Simulation summary

Calculations on V₂HfO₆ (C2/m) with PBEsol+DMFT yield a largest long-lived d-shell local moment in the paramagnetic state of 0.992 μ_B and a max. d-shell μ_inst of 1.577 μ_B. With mTASK, we obtain for SiSSe (P2₁/c) a calculated min. direct gap of 4.521 eV. Calculations on the (010) surface of InAl3P2As2 (Cm) (8.0 Å film) with HSE06 yield a calculated VBM–CBM gap of 2.0 eV. Calculations on a (010) film of SrLa5Ag6 (about 8 Å thick ({110} on the underlying cubic axes), with Mg for the outermost Ag) with vdW-DF-cx yield a workfunction of 3.0 eV. Calculations on the Va_Am× defect in americium (I4/mmm) (vs. pure elements, 32 atoms/cell) with PBEsol yield a formation energy E_f of 1.4 eV. Calculations on Ca5Ag4Zn (P4/mmm) with PET-OMat-S (machine-learned potential) yield an average volume per atom of 26 Å³/atom. With rev-vdW-DF2, we obtain for Ru₂MoNb₃ (P4/mmm) (remark: doubtful) a N(E) within ~0.2 eV of E_F of 0.814 states/eV per atom. With r2SCAN, we obtain for CrMoAs₃P (Cm) a N(E) within ~0.4 eV of E_F of 0.375 states/eV per atom and a ΔE_mix vs. Cm MoCrAs₄ and Cm MoCrP₄ of -2.135 meV atom⁻¹. With HSE06, we obtain for Sc6Al2O (Fm-3m) an enthalpy of formation of -0.9 eV per atom. With PBEsol, we obtain for the Au_Ni defect (next to 4 Fe and 8 Ni) in Ni₂Co₂Fe (I4mm) (dopant: Au, 10%) a N(E) within ~0.4 eV of E_F of 1.074 states/eV per atom, a spin polarization near E_F of -45.51 %, a total spin magnetic moment of the cell of 33.99 μ_B and a maximum spin magnetic moment on a single atom of 2.567 μ_B. Calculations on ordered Hf₀.₂₅Ti₁.₇₅N (Imm2) with MACE-MPA-0 (machine-learned potential) yield an enthalpy of formation of -1.3 eV per atom. With HSE06, we obtain for the (100) surface plane of Lu₂MgGe₂ (P4/mbm) (slab thickness = 14.1 Å) a workfunction of 3.2 eV.